Simulation summary

| formula | symmetry | case | functional | volume [Å³/atom] |
|---|---|---|---|---|
| Cs$_{2}$HgClBr$_{3}$ | Immm | -1% biaxial strain in the (100) plane | LDA | 35 |